Formula	Space group	System	Functional	Result
Sr2ZrTiO6(100) surface	I4/m, No. 87	t_film = 8.4 Å	DFT-PBEsol	conduction band minimum below the vacuum level 3.16 eV
Hf3Ni4As4	Fmm2	-	DFT-r2SCAN	calculated largest gap near E_F 0.603 eV; calculated HOMO-LUMO energy gap ΔE_HL 0.603 eV
La3W2N6	I4/mmm	(101) surface, 7.8 Å film	rev-vdW-DF2	DOS near E_F (about ±0.2 eV) 0.271 states/eV per atom
Ti5Mo3N4	Pmm2, No. 25	Bi at the Mo position (site 1 of 3), 1/6 substitution	DFT-r2SCAN	a 4.097 Å; b lattice parameter 4.397 Å; c 8.587 Å; average nearest-neighbor distance at the 3-coordinate dopant site 2.499 Å; per-atom volume change ΔV/V_0 5.191 %
Ti3SnC(100) surface	P4/mbm, No. 127	t_film = 8.9 Å	DFT-PBEsol	surface energy 2.25 J/m2
W4C3	R-3m, No. 166	neutral C interstitial, 28-atom host supercell	DFT-PBEsol	DOS near E_F (about ±0.4 eV) 0.475 states/eV per atom
GaB2N3	Amm2	-	DFT-HSE06	conduction-band effective mass 0.54 mₑ
Sc4Pt2Zn	R-3m	Zr substituting for Sc (11-fold site), 1 in 16	BEEF-vdW	DOS near E_F (about ±0.4 eV) 0.823 states/eV per atom